Calculated properties

Q: What does MACE-MPA-0 (machine-learned potential) give for Sc12MnCoTe4 (P-62m) (+2.25% biaxial strain in the (0001) plane)?
A: The E$_{strain}$ is 6.852 meV atom⁻¹ and the mean biaxial stress (tension positive) is 2.194 GPa.

Q: What does rev-vdW-DF2 give for Bi$_{2}$GeSnTe$_{5}$ (R3m) (+2.4% biaxial strain in the (0001) plane)?
A: The E$_{strain}$ is 7.111 meV atom⁻¹ and the mean biaxial stress (tension positive) is 1.425 GPa.

Q: What does MACE-MPA-0+D3(BJ) (machine-learned potential) give for Ta2O5 (Cmmm) (+1.6% biaxial strain in the (001) plane, other dimensions held)?
A: The E$_{strain}$ is 11.34 meV atom⁻¹ and the mean biaxial stress (tension positive) is 7.780 GPa.

Task: estimate the EAM (force field) result for ordered W$_{0.5}$Mo$_{0.5}$Al$_{5}$ (P312) (+2.25% shear strain between [11-20] and [1-100]).
Answer: E$_{strain}$ 0.617 meV atom⁻¹ and shear stress 0.529 GPa

Task: estimate the PBEsol result for ordered In$_{0.2}$Ga$_{0.8}$Sb (R3m) (-1.5% uniaxial strain along [0001]).
Answer: E$_{strain}$ 1.759 meV atom⁻¹ and applied uniaxial stress (σ > 0 for tension) -1.163 GPa

Task: estimate the GFN1-xTB (tight binding) result for ordered Sn$_{0.5}$Ge$_{0.5}$ (F222) (-3.6% biaxial strain in the (100) plane, other dimensions held).
Answer: E$_{strain}$ 44.07 meV atom⁻¹ and mean biaxial stress (tension positive) -10.71 GPa

Task: estimate the optB88-vdW result for cubic AlLaO$_{3}$ (+2.25% shear strain between [110] and [001]).
Answer: E$_{strain}$ 2.914 meV atom⁻¹ and shear stress 3.751 GPa

Q: What does EAM (force field) give for CuAl2-type NiZr$_{2}$ (+3% biaxial strain in the (100) plane)?
A: The E$_{strain}$ is 8.140 meV atom⁻¹ and the mean biaxial stress (tension positive) is 2.458 GPa.